## C1 N3 V2 W2 (Cmmm, orthorhombic)
PBEsol results
elastic Debye temperature: 514.1 K

## Y2ZrZn intermetallic (P4mm, tetragonal)
PBEsol results
elastic Debye temperature: 263.2 K

## K1 P1 S2 (P-3m1, trigonal)
LDA results
elastic Debye temperature: 439.5 K

## Ca2 Li1 Na1 P1 Sb1 (Pm, monoclinic)
HSEsol results
elastic Debye temperature: 238.2 K

## LiLaTe2 (R-3m)
PBEsol results
elastic Debye temperature: 185.2 K

## WPO4 (Amm2)
PET-OMAD-S (machine-learned potential) results
elastic Debye temperature: 404.9 K

## Ni3Rh intermetallic (Pm-3m, cubic)
PBEsol results
elastic Debye temperature: 475.9 K

## LaCuAl intermetallic (Imm2, orthorhombic)
PET-OMat-S (machine-learned potential) results
elastic Debye temperature: 205.8 K

## hafnium tungsten nitride Hf2W2N3 (Imm2, orthorhombic)
PBEsol results
elastic Debye temperature: 434.8 K

## scandium silver sulfide ScAgS2 (P3m1, trigonal)
PBEsol results
elastic Debye temperature: 265.9 K

## Cu2PbSe2Te (Imm2)
PBEsol results
elastic Debye temperature: 162.6 K

## Ag1 La1 O1 Se1 (P4/nmm, tetragonal)
HSE06 results
elastic Debye temperature: 276.4 K

## Al1 As1 Cd1 O1 (Pca2_1, orthorhombic)
MACE-MPA-0+D3(BJ) (machine-learned potential) results
elastic Debye temperature: 235.0 K

## magnesium zinc selenide MgZnSe2 (Pmn2_1, orthorhombic)
PBEsol results
elastic Debye temperature: 223.1 K

## Nb5Ir intermetallic (Cmmm, orthorhombic)
PBEsol results
elastic Debye temperature: 343.1 K

## Li6 O1 Te2 (P-3m1, trigonal)
PBEsol+D4 results
elastic Debye temperature: 336.2 K